Simulation summary

At the PBE level, a Ta atom occupying a Zr lattice site (TaZr) (4-fold site) in Zr3GeO8 in I-42m (1 in 6) (remark: doubtful) shows a max. atomic spin moment ms of 0.512 μ_B.
At the PBEsol level, a (11-20)-oriented surface of cobalt aluminide in R-3m (8.0 Å film) shows an E_vac − EF of 4.18 eV.
According to r2SCAN, the (10-10) surface of wurtzite GaP in P63mc (6.7 Å film) has an IP of 5.60 eV. Measurements on GaP (F-43m) find an ionisation energy of 5.86 eV.
At the PBE level, a nanosheet of NbOSe in P6_3mc (2 layers) shows an electronic DOS in a window of about ±0.2 eV centered on the Fermi energy of 1.217 states/eV per atom.
At the r2SCAN level, a N atom occupying a C lattice site (NC) (next to 3 Nb and 3 Ta) in Nb2Ta2HfC5 in Cm (1 in 15) shows an electronic DOS in a window of about ±0.4 eV centered on the Fermi energy of 0.289 states/eV per atom.
At the r2SCAN level, a (100)-oriented surface of NiAuLi2O4 in I-4m2 (10.8 Å film) shows a calculated electronic band gap of 0.00 eV.
According to HSEsol, a nanosheet of PtSn2S3Se3 in Cm (2 layers) has a calculated smallest direct gap of 1.657 eV.
At the r2SCAN level, AlInGaPSb2 in P21 shows an a-axis length of 6.067 Å, a lattice parameter b of 6.056 Å and a lattice parameter c of 9.558 Å.
According to PBE, a (11-20)-oriented surface of Ni2Ru2SiGe in P3m1 (4.1 Å film) has an E_vac − EF of 4.79 eV.
At the PBEsol level, the (11-20) surface of CoZnOS in P3m1 (6.9 Å film) shows an IP of 5.09 eV.
According to PBEsol, BiCu4Sb3S8 in Pm has a mixing enthalpy with respect to Pnma CuBiS2 and Pnma CuSbS2 of 0.943 meV/atom.
At the LDA level, a (0001)-oriented surface of In3Pd2 in P-3m1 (16.9 Å film) shows a calculated electronic band gap of 0.00 eV.
At the PBE level, a (110)-oriented surface of lithium fluoride (21.3 Å film) (remark: doubtful: it includes the strain energy of another functional's geometry) shows a surface formation energy of 0.75 J m-2. In the lab, LiF (Fm-3m) shows a surface energy of 0.34 J/m² (single crystal, solid-vapour).
At the PBEsol level, a (100)-oriented surface of Ga2BAsSb2 in Imm2 (4.0 Å film) shows a calculated smallest direct gap of 0.964 eV.
According to LDA, a Sc atom occupying a Ti lattice site (ScTi) (site 2 of 2) in Ti3HfO8 in C222 (1 in 9) has an a-axis length of 5.401 Å, a lattice parameter b of 9.754 Å, a lattice parameter c of 5.399 Å, a mean dopant–neighbour distance over the 6 closest atoms of 2.055 Å and a per-atom volume change ΔV/V0 of 1.256 %.
At the LDA level, a (110)-oriented surface of Ni3Pd in Pmmm (8.3 Å film) shows an E_vac − EF of 5.36 eV.
At the PBEsol level, a (11-20)-oriented surface of CuLiClBr in P3m1 (15.5 Å film) shows a surface formation energy of 0.05 J m-2.
At the r2SCAN level, the (100) surface of TiNbGe2Si2 in C2 (4.3 Å film) (remark: doubtful: it includes the strain energy of another functional's geometry) shows a surface formation energy of 1.47 J m-2.
At the PBEsol level, a (001)-oriented surface of Ti4ZrN5 in I4/m (6.5 Å film) shows an electronic DOS in a window of about ±0.2 eV centered on the Fermi energy of 0.456 states/eV per atom.
At the PET-OMAD-S (machine-learned potential) level, Ta5SbAs3 in Cm shows a shear sound speed (polycrystalline) of 2.353 km/s and a ΘD (elastic) of 293.6 K.
At the PBE level, a neutral Ag vacancy (6-fold site) in Ag5Pb2O6 in P-31m (26-atom cell) shows an average outward movement of the atoms coordinating the defect site of 0.121 Å and a max. displacement of host atoms of 0.124 Å.
At the PET-MAD-S 1.6 (machine-learned potential) level, a (110)-oriented surface of chalcopyrite silver indium diselenide (10.7 Å film) shows a surface formation energy of 0.33 J m-2.
At the PBE level, a (11-20)-oriented surface of SnSi2CGe2 in P3m1 (7.5 Å film) shows an IP of 4.58 eV.
According to GFN1-xTB (tight binding), neutral interstitial Si (Si_{i}) in GeSi5N8 in Pm (28-atom cell) has a calculated highest occupied to lowest unoccupied eigenvalue gap of 0.848 eV.
According to rev-vdW-DF2, PbCuO2 in P4mm has an average vF of 4.686 10⁵ m/s.
At the SevenNet-0 (machine-learned potential) level, a (010)-oriented surface of iron diantimonide in Pnnm (16.1 Å film) shows a surface formation energy of 0.94 J m-2.
At the PBEsol level, a neutral Si vacancy (VSi) (next to 3 Ge and 1 Si) in GeSi3 in R3m (28-atom cell, Ge-rich) shows a defect formation enthalpy ΔHf of 2.86 eV.
According to PBE+D3(BJ), a Si atom occupying an As lattice site (SiAs) (next to 3 Ga and 1 In) in Ga2In3As2Sb3 in Cm (1 in 6) (remark: doubtful: it includes the strain energy of another functional's geometry) has a substitution energy of 0.93 eV.
According to PET-OMat-S (machine-learned potential), the (11-20) surface of GaVC2 in R3m (8.2 Å film) has a surface formation energy of 1.68 J m-2.
According to PBE, a neutral Si interstitial in Ni2Si in Fm-3m (24-atom cell) has an electronic DOS in a window of about ±0.4 eV centered on the Fermi energy of 0.600 states/eV per atom.
At the PBEsol level, GaSc2Y3N6 in P2/m shows a mean atomic volume of 12.7 Å³ per atom.
According to PBE, omega-phase zirconium has an electronic DOS in a window of about ±0.2 eV centered on the Fermi energy of 0.980 states/eV per atom and an average vF of 3.193 10⁵ m/s.